DFT results

r²SCAN with semicore states run on amorphous InGaZnO4 (cooled at 3 K/ps), In atom (bonded to 6 O at 2.17 to 2.45 Å), defect-free, quenched sample 8 (remark: such values missed their lab check, which had only other elements; a learned potential made the glass) finished: ¹¹⁵In nuclear quadrupole coupling constant (C_Q) = -159 MHz
HSE06 on r²SCAN geometries run on amorphous indium gallium zinc oxide with an atomic ratio of In:Ga:Zn = 3:1:1, In atom (bonded to 5 O; 3.84 Å from the defect) at interstitial H (charge +1; as a hydroxyl; nearest metals In at 2.4 Å, In at 2.8 Å, Zn at 2.8 Å, In at 2.8 Å and In at 2.9 Å) (remark: such values missed their lab check, which had only other elements; a learned potential made the glass) finished: ¹¹⁵In nuclear quadrupole coupling constant (C_Q) = 179 MHz